Sc$_{5}$C in R$\bar{3}$m / r2SCAN+rVV10 / shear modulus G 38 GPa / Young's modulus (Y) 97 GPa
Nd$_{5}$AsS$_{4}$ in I4/m / r²SCAN / shear modulus G 45 GPa / Young's modulus (Y) 116 GPa
spinel Sn$_{3}$N$_{4}$ / r²SCAN / shear modulus G 107 GPa / Young's modulus (Y) 270 GPa [experimental value: shear modulus 64 GPa (γ, spinel, nanoindentation)]
Pt$_{3}$Ge$_{4}$ in R$\bar{3}$m / r²SCAN / shear modulus G 29 GPa / Young's modulus (Y) 80 GPa
Ba$_{3}$Sc$_{2}$F$_{12}$ in P4/mbm / r²SCAN / shear modulus G 30 GPa / Young's modulus (Y) 77 GPa
CaV$_{3}$O$_{8}$ in C2/m / r²SCAN / shear modulus G 40 GPa / Young's modulus (Y) 102 GPa
CaLaMgTaO$_{6}$ in P2$_{1}$ / r2SCAN+rVV10 / shear modulus G 85 GPa / Young's modulus (Y) 216 GPa
Mg$_{2}$Ga$_{2}$Se$_{4}$S in P$\bar{3}$m1 / r2SCAN+rVV10 / shear modulus G 23 GPa / Young's modulus (Y) 58 GPa
Lu2O2S in P-3m1 / r2SCAN+D4 / shear modulus G 78 GPa / Young's modulus (Y) 196 GPa
Sr2Ni9Sb in Cmmm / r²SCAN / shear modulus G 56 GPa / Young's modulus (Y) 145 GPa
Nb$_{5}$CuSn$_{3}$ in P6$_{3}$/mcm / r2SCAN+rVV10 / shear modulus G 95 GPa / Young's modulus (Y) 240 GPa
Ti10Ga3Sb3 in P-62m / r2SCAN+rVV10 / shear modulus G 65 GPa / Young's modulus (Y) 166 GPa
LaPd3P2 in C2/m / r²SCAN / shear modulus G 46 GPa / Young's modulus (Y) 125 GPa
La$_{3}$Ni$_{4}$P$_{4}$ in Immm / r2SCAN+rVV10 / shear modulus G 73 GPa / Young's modulus (Y) 183 GPa
CaLaGe$_{2}$ in Amm2 / r²SCAN / shear modulus G 40 GPa / Young's modulus (Y) 97 GPa
Na2CdF4 in Pbam / r2SCAN+rVV10 / shear modulus G 23 GPa / Young's modulus (Y) 61 GPa
In2TeS in P-6m2 / r2SCAN+rVV10 / shear modulus G 15 GPa / Young's modulus (Y) 38 GPa
Bi$_{3}$SbTe$_{6}$ in P2$_{1}$/m / r2SCAN+D4 / shear modulus G 8 GPa / Young's modulus (Y) 22 GPa
Ag2InBS4 in I-4 / r2SCAN+rVV10 / shear modulus G 12 GPa / Young's modulus (Y) 35 GPa
Nb4PTe4 in Pbam / r²SCAN / shear modulus G 12 GPa / Young's modulus (Y) 29 GPa
Hf3Ga3C5 in P63/mmc / r²SCAN / shear modulus G 153 GPa / Young's modulus (Y) 365 GPa
Ag$_{2}$HgGeSe$_{2}$S$_{2}$ in P1 / r2SCAN+rVV10 / shear modulus G 14 GPa / Young's modulus (Y) 39 GPa
Mg$_{3}$Al$_{14}$O$_{24}$ in Cm / r2SCAN+rVV10 / shear modulus G 111 GPa / Young's modulus (Y) 281 GPa
Ti$_{3}$Tc in Immm / r²SCAN / shear modulus G 72 GPa / Young's modulus (Y) 187 GPa